Calculated properties

binary-encounter-Bethe (BEB) theory on Hartree-Fock orbitals with an ωB97M-V threshold gives gaseous SiF(OMe) (name: fluoro(methoxo)silicon) (remark: not checked against measurements) an electron-impact ionization rate constant (Maxwellian EEDF, Te = 2 eV) of 1.5e-16 m³/s, an electron-impact ionization rate constant (Maxwellian EEDF, Te = 3 eV) of 1.2e-15 m³/s, an electron-impact ionization rate constant (Maxwellian EEDF, Te = 5 eV) of 8.4e-15 m³/s and an electron-impact ionization rate constant (Maxwellian EEDF, Te = 10 eV) of 4.7e-14 m³/s.
binary-encounter-Bethe (BEB) theory on Hartree-Fock orbitals with an ωB97M-V threshold gives gaseous SiF3(NCO) (name: trifluoro(isocyanato)silane) (remark: not checked against measurements) an electron-impact ionization rate constant (Maxwellian EEDF, Te = 2 eV) of 2.9e-17 m³/s, an electron-impact ionization rate constant (Maxwellian EEDF, Te = 3 eV) of 3.9e-16 m³/s, an electron-impact ionization rate constant (Maxwellian EEDF, Te = 5 eV) of 4.1e-15 m³/s and an electron-impact ionization rate constant (Maxwellian EEDF, Te = 10 eV) of 3.3e-14 m³/s.
binary-encounter-Bethe (BEB) theory on Hartree-Fock orbitals with an ωB97M-V threshold gives gaseous Mo(MeCp)(CO)2 (name: dicarbonyl(methylcyclopentadienyl)molybdenum) (remark: not checked against measurements; its ionization threshold is unsure; Hartree-Fock's electronic state may differ from DFT's) an electron-impact ionization rate constant (Maxwellian EEDF, Te = 2 eV) of 1.2e-15 m³/s, an electron-impact ionization rate constant (Maxwellian EEDF, Te = 3 eV) of 7e-15 m³/s, an electron-impact ionization rate constant (Maxwellian EEDF, Te = 5 eV) of 3.6e-14 m³/s and an electron-impact ionization rate constant (Maxwellian EEDF, Te = 10 eV) of 1.7e-13 m³/s.
binary-encounter-Bethe (BEB) theory on Hartree-Fock orbitals with an ωB97M-V threshold gives gaseous ReO2F2 (name: difluorodioxorhenium) (remark: not checked against measurements; its ionization threshold is unsure; Hartree-Fock's electronic state may differ from DFT's) an electron-impact ionization rate constant (Maxwellian EEDF, Te = 2 eV) of 3.9e-17 m³/s, an electron-impact ionization rate constant (Maxwellian EEDF, Te = 3 eV) of 4.4e-16 m³/s, an electron-impact ionization rate constant (Maxwellian EEDF, Te = 5 eV) of 4.2e-15 m³/s and an electron-impact ionization rate constant (Maxwellian EEDF, Te = 10 eV) of 3.2e-14 m³/s.
binary-encounter-Bethe (BEB) theory on Hartree-Fock orbitals with an ωB97M-V threshold predicts that gaseous MoCl3I (name: trichloroiodomolybdenum) (remark: not checked against measurements; its ionization threshold is unsure; Hartree-Fock's electronic state may differ from DFT's) has an electron-impact ionization rate constant (Maxwellian EEDF, Te = 2 eV) of 5.4e-16 m³/s, an electron-impact ionization rate constant (Maxwellian EEDF, Te = 3 eV) of 4.1e-15 m³/s, an electron-impact ionization rate constant (Maxwellian EEDF, Te = 5 eV) of 2.6e-14 m³/s and an electron-impact ionization rate constant (Maxwellian EEDF, Te = 10 eV) of 1.3e-13 m³/s.
binary-encounter-Bethe (BEB) theory on Hartree-Fock orbitals with an ωB97M-V threshold predicts that gaseous Mo(NH3) (name: amminemolybdenum) (remark: not checked against measurements; Hartree-Fock's electronic state may differ from DFT's; a ground state's spin is unsure) has an electron-impact ionization rate constant (Maxwellian EEDF, Te = 2 eV) of 3.2e-15 m³/s, an electron-impact ionization rate constant (Maxwellian EEDF, Te = 3 eV) of 1.2e-14 m³/s, an electron-impact ionization rate constant (Maxwellian EEDF, Te = 5 eV) of 3.8e-14 m³/s and an electron-impact ionization rate constant (Maxwellian EEDF, Te = 10 eV) of 1.2e-13 m³/s.
binary-encounter-Bethe (BEB) theory on Hartree-Fock orbitals with an ωB97M-V threshold predicts that gaseous TiClBr3 (name: tribromochlorotitanium) (remark: not checked against measurements; Hartree-Fock's electronic state may differ from DFT's) has an electron-impact ionization rate constant (Maxwellian EEDF, Te = 2 eV) of 3.1e-16 m³/s, an electron-impact ionization rate constant (Maxwellian EEDF, Te = 3 eV) of 3.1e-15 m³/s, an electron-impact ionization rate constant (Maxwellian EEDF, Te = 5 eV) of 2.3e-14 m³/s and an electron-impact ionization rate constant (Maxwellian EEDF, Te = 10 eV) of 1.2e-13 m³/s.
binary-encounter-Bethe (BEB) theory on Hartree-Fock orbitals with an ωB97M-V threshold predicts that gaseous P(O)H (name: hydridooxophosphorus) (remark: not checked against measurements) has an electron-impact ionization rate constant (Maxwellian EEDF, Te = 2 eV) of 1.1e-16 m³/s, an electron-impact ionization rate constant (Maxwellian EEDF, Te = 3 eV) of 8.8e-16 m³/s, an electron-impact ionization rate constant (Maxwellian EEDF, Te = 5 eV) of 5.9e-15 m³/s and an electron-impact ionization rate constant (Maxwellian EEDF, Te = 10 eV) of 3.2e-14 m³/s.
binary-encounter-Bethe (BEB) theory on Hartree-Fock orbitals with an ωB97M-V threshold predicts that gaseous GeH2(NHMe2) (name: (dimethylamine)dihydridogermanium) (remark: not checked against measurements) has an electron-impact ionization rate constant (Maxwellian EEDF, Te = 2 eV) of 1e-15 m³/s, an electron-impact ionization rate constant (Maxwellian EEDF, Te = 3 eV) of 5.5e-15 m³/s, an electron-impact ionization rate constant (Maxwellian EEDF, Te = 5 eV) of 2.6e-14 m³/s and an electron-impact ionization rate constant (Maxwellian EEDF, Te = 10 eV) of 1.1e-13 m³/s.
binary-encounter-Bethe (BEB) theory on Hartree-Fock orbitals with an ωB97M-V threshold predicts that gaseous Ca(allyl)2 (name: bis(allyl)calcium) (remark: not checked against measurements) has an electron-impact ionization rate constant (Maxwellian EEDF, Te = 2 eV) of 1.7e-15 m³/s, an electron-impact ionization rate constant (Maxwellian EEDF, Te = 3 eV) of 8.5e-15 m³/s, an electron-impact ionization rate constant (Maxwellian EEDF, Te = 5 eV) of 3.9e-14 m³/s and an electron-impact ionization rate constant (Maxwellian EEDF, Te = 10 eV) of 1.6e-13 m³/s.
binary-encounter-Bethe (BEB) theory on Hartree-Fock orbitals with an ωB97M-V threshold predicts that gaseous Zr(OMe) (name: methoxozirconium) (remark: not checked against measurements; Hartree-Fock's electronic state may differ from DFT's) has an electron-impact ionization rate constant (Maxwellian EEDF, Te = 2 eV) of 2.8e-15 m³/s, an electron-impact ionization rate constant (Maxwellian EEDF, Te = 3 eV) of 1.1e-14 m³/s, an electron-impact ionization rate constant (Maxwellian EEDF, Te = 5 eV) of 3.6e-14 m³/s and an electron-impact ionization rate constant (Maxwellian EEDF, Te = 10 eV) of 1.1e-13 m³/s.
binary-encounter-Bethe (BEB) theory on Hartree-Fock orbitals with an ωB97M-V threshold predicts that gaseous SrMe (name: methylstrontium) (remark: not checked against measurements) has an electron-impact ionization rate constant (Maxwellian EEDF, Te = 2 eV) of 5.4e-15 m³/s, an electron-impact ionization rate constant (Maxwellian EEDF, Te = 3 eV) of 1.7e-14 m³/s, an electron-impact ionization rate constant (Maxwellian EEDF, Te = 5 eV) of 5e-14 m³/s and an electron-impact ionization rate constant (Maxwellian EEDF, Te = 10 eV) of 1.3e-13 m³/s.
binary-encounter-Bethe (BEB) theory on Hartree-Fock orbitals with an ωB97M-V threshold gives gaseous GaCl(PH3) (name: chloro(phosphine)gallium) (remark: not checked against measurements) an electron-impact ionization rate constant (Maxwellian EEDF, Te = 2 eV) of 4.4e-16 m³/s, an electron-impact ionization rate constant (Maxwellian EEDF, Te = 3 eV) of 3.3e-15 m³/s, an electron-impact ionization rate constant (Maxwellian EEDF, Te = 5 eV) of 1.9e-14 m³/s and an electron-impact ionization rate constant (Maxwellian EEDF, Te = 10 eV) of 9.2e-14 m³/s.
binary-encounter-Bethe (BEB) theory on Hartree-Fock orbitals with an ωB97M-V threshold gives gaseous Ni(EtCp)H (name: (ethylcyclopentadienyl)hydridonickel) (remark: not checked against measurements; its ionization threshold is unsure; Hartree-Fock's electronic state may differ from DFT's) an electron-impact ionization rate constant (Maxwellian EEDF, Te = 2 eV) of 6.8e-16 m³/s, an electron-impact ionization rate constant (Maxwellian EEDF, Te = 3 eV) of 4.5e-15 m³/s, an electron-impact ionization rate constant (Maxwellian EEDF, Te = 5 eV) of 2.6e-14 m³/s and an electron-impact ionization rate constant (Maxwellian EEDF, Te = 10 eV) of 1.3e-13 m³/s.
binary-encounter-Bethe (BEB) theory on Hartree-Fock orbitals with an ωB97M-V threshold predicts that gaseous BCl(OH) (name: chloro(hydroxo)boron) (remark: not checked against measurements) has an electron-impact ionization rate constant (Maxwellian EEDF, Te = 2 eV) of 2e-16 m³/s, an electron-impact ionization rate constant (Maxwellian EEDF, Te = 3 eV) of 1.4e-15 m³/s, an electron-impact ionization rate constant (Maxwellian EEDF, Te = 5 eV) of 8.5e-15 m³/s and an electron-impact ionization rate constant (Maxwellian EEDF, Te = 10 eV) of 4.4e-14 m³/s.
binary-encounter-Bethe (BEB) theory on Hartree-Fock orbitals with an ωB97M-V threshold predicts that gaseous HfH2 (name: hafnium dihydride) (remark: not checked against measurements; Hartree-Fock's electronic state may differ from DFT's; spin-contaminated) has an electron-impact ionization rate constant (Maxwellian EEDF, Te = 2 eV) of 1e-15 m³/s, an electron-impact ionization rate constant (Maxwellian EEDF, Te = 3 eV) of 5.1e-15 m³/s, an electron-impact ionization rate constant (Maxwellian EEDF, Te = 5 eV) of 2.1e-14 m³/s and an electron-impact ionization rate constant (Maxwellian EEDF, Te = 10 eV) of 7.5e-14 m³/s.
binary-encounter-Bethe (BEB) theory on Hartree-Fock orbitals with an ωB97M-V threshold gives gaseous WH (name: tungsten monohydride) (remark: not checked against measurements; its ionization threshold is unsure; Hartree-Fock's electronic state may differ from DFT's) an electron-impact ionization rate constant (Maxwellian EEDF, Te = 2 eV) of 6.9e-16 m³/s, an electron-impact ionization rate constant (Maxwellian EEDF, Te = 3 eV) of 4e-15 m³/s, an electron-impact ionization rate constant (Maxwellian EEDF, Te = 5 eV) of 1.9e-14 m³/s and an electron-impact ionization rate constant (Maxwellian EEDF, Te = 10 eV) of 7.2e-14 m³/s.
binary-encounter-Bethe (BEB) theory on Hartree-Fock orbitals with an ωB97M-V threshold predicts that gaseous LiCp (name: (cyclopentadienyl)lithium) (remark: not checked against measurements) has an electron-impact ionization rate constant (Maxwellian EEDF, Te = 2 eV) of 9.9e-16 m³/s, an electron-impact ionization rate constant (Maxwellian EEDF, Te = 3 eV) of 5.4e-15 m³/s, an electron-impact ionization rate constant (Maxwellian EEDF, Te = 5 eV) of 2.6e-14 m³/s and an electron-impact ionization rate constant (Maxwellian EEDF, Te = 10 eV) of 1.1e-13 m³/s.
binary-encounter-Bethe (BEB) theory on Hartree-Fock orbitals with an ωB97M-V threshold gives gaseous InMe(NMe2) (name: (dimethylamido)(methyl)indium) (remark: not checked against measurements) an electron-impact ionization rate constant (Maxwellian EEDF, Te = 2 eV) of 8.4e-16 m³/s, an electron-impact ionization rate constant (Maxwellian EEDF, Te = 3 eV) of 4.8e-15 m³/s, an electron-impact ionization rate constant (Maxwellian EEDF, Te = 5 eV) of 2.5e-14 m³/s and an electron-impact ionization rate constant (Maxwellian EEDF, Te = 10 eV) of 1.1e-13 m³/s.
binary-encounter-Bethe (BEB) theory on Hartree-Fock orbitals with an ωB97M-V threshold gives gaseous Rh(allyl)(CO) (name: (allyl)(carbonyl)rhodium) (remark: not checked against measurements; Hartree-Fock's electronic state may differ from DFT's) an electron-impact ionization rate constant (Maxwellian EEDF, Te = 2 eV) of 7.7e-16 m³/s, an electron-impact ionization rate constant (Maxwellian EEDF, Te = 3 eV) of 4.7e-15 m³/s, an electron-impact ionization rate constant (Maxwellian EEDF, Te = 5 eV) of 2.5e-14 m³/s and an electron-impact ionization rate constant (Maxwellian EEDF, Te = 10 eV) of 1.2e-13 m³/s.
binary-encounter-Bethe (BEB) theory on Hartree-Fock orbitals with an ωB97M-V threshold gives gaseous RuMe(CO)2 (name: dicarbonyl(methyl)ruthenium) (remark: not checked against measurements; Hartree-Fock's electronic state may differ from DFT's) an electron-impact ionization rate constant (Maxwellian EEDF, Te = 2 eV) of 3.6e-16 m³/s, an electron-impact ionization rate constant (Maxwellian EEDF, Te = 3 eV) of 2.7e-15 m³/s, an electron-impact ionization rate constant (Maxwellian EEDF, Te = 5 eV) of 1.7e-14 m³/s and an electron-impact ionization rate constant (Maxwellian EEDF, Te = 10 eV) of 8.8e-14 m³/s.
binary-encounter-Bethe (BEB) theory on Hartree-Fock orbitals with an ωB97M-V threshold gives gaseous SiMe(OMe)2 (name: dimethoxo(methyl)silicon) (remark: not checked against measurements) an electron-impact ionization rate constant (Maxwellian EEDF, Te = 2 eV) of 5.1e-16 m³/s, an electron-impact ionization rate constant (Maxwellian EEDF, Te = 3 eV) of 3e-15 m³/s, an electron-impact ionization rate constant (Maxwellian EEDF, Te = 5 eV) of 1.7e-14 m³/s and an electron-impact ionization rate constant (Maxwellian EEDF, Te = 10 eV) of 9.1e-14 m³/s.
binary-encounter-Bethe (BEB) theory on Hartree-Fock orbitals with an ωB97M-V threshold gives gaseous CF3CH2CHF2 (name: 1,1,1,3,3-pentafluoropropane) (remark: not checked against measurements; its ionization threshold is unsure) an electron-impact ionization rate constant (Maxwellian EEDF, Te = 2 eV) of 1.9e-17 m³/s, an electron-impact ionization rate constant (Maxwellian EEDF, Te = 3 eV) of 3.2e-16 m³/s, an electron-impact ionization rate constant (Maxwellian EEDF, Te = 5 eV) of 3.9e-15 m³/s and an electron-impact ionization rate constant (Maxwellian EEDF, Te = 10 eV) of 3.5e-14 m³/s.
binary-encounter-Bethe (BEB) theory on Hartree-Fock orbitals with an ωB97M-V threshold predicts that gaseous Pt(MeCp)Me3 (name: trimethyl(methylcyclopentadienyl)platinum) (remark: not checked against measurements; Hartree-Fock's electronic state may differ from DFT's) has an electron-impact ionization rate constant (Maxwellian EEDF, Te = 2 eV) of 1.2e-15 m³/s, an electron-impact ionization rate constant (Maxwellian EEDF, Te = 3 eV) of 7.2e-15 m³/s, an electron-impact ionization rate constant (Maxwellian EEDF, Te = 5 eV) of 4.1e-14 m³/s and an electron-impact ionization rate constant (Maxwellian EEDF, Te = 10 eV) of 2e-13 m³/s.